Simulation summary

crystal	space group	case	method	remark	m_e* [mₑ]
rhombohedral GeI2 (germanium diiodide)	R-3m, rhombohedral	atomically thin sheet, thickness 1 layer	HISS	-	0.23
rhombohedral CaTlSCl	R3m, rhombohedral	atomically thin sheet, 2-layer slab	optB88-vdW	-	1.03
Cu4Mg2SiGeSe3S5	Cm	-	DFT-LDA	-	0.18
orthorhombic LiGaSeS	I2_12_12_1, orthorhombic	-	mBJ	-	0.43
Hf2S3Se	Pm	sheet, 1 layer	HISS+SOC	-	0.40
monoclinic Cs2CaZn2Se2S2	C2/m, monoclinic	-	r2SCAN meta-GGA	-	0.30
cubic BaSrSnTiO6	F-43m, cubic	-	TASK	doubtful	3.53
triclinic Al2SnIBr5	P1, triclinic	-	SOGGA11	-	2.30
GaSi2GeC3N	Pm	-	SCAN	-	0.45
rhombohedral TlO3Cl	R3m, rhombohedral	-	HSE06 hybrid DFT	doubtful: it relaxed to a cell whose proportions differ from the given one's by over 8%	0.70
orthorhombic BeHgZn3Te5	Imm2, orthorhombic	-	GGA-PBEsol	-	0.08
monoclinic MgHgZn2Se4	Cm, monoclinic	-	r2SCAN+D4	-	0.12
MgCdTeSe	Cc	-	SCAN+rVV10	-	0.15
orthorhombic MgTeMoO6	P2_12_12, orthorhombic	atomically thin sheet, thickness 1 layer	r2SCAN meta-GGA	-	1.09
CdCl2-type nickel dioxide	-	atomically thin sheet, 4-layer slab	HSE06+D3	-	0.75
rhombohedral BeCd3TeSe3	R3m, rhombohedral	-	r2SCAN-L	-	0.13
triclinic Cu3AgHg2Si2S8	P1, triclinic	-	r2SCAN meta-GGA	-	0.19
monoclinic NaCoNi2O6	C2/m, monoclinic	-	TASK	-	3.20
tetragonal Na3GaI4	I4/mmm, tetragonal	-	r2SCAN meta-GGA	-	0.30
monoclinic Ba5SrS3I6	Cm, monoclinic	-	rVV10	doubtful	0.80
monoclinic PoHgSe2	C2/m, monoclinic	atomically thin sheet, thickness 1 layer	r2SCAN+D3(BJ)	-	0.33
orthorhombic SnPb3Se2Te2	Imm2, orthorhombic	-	r2SCAN meta-GGA	doubtful: the gap is so narrow that the bands may be inverted	0.19
tetragonal Cs2GeF2Br4	I4/mmm, tetragonal	-	r2SCAN meta-GGA	-	0.66
monoclinic Ba3Zn2NiO6	C2, monoclinic	-	r2SCAN meta-GGA	-	0.88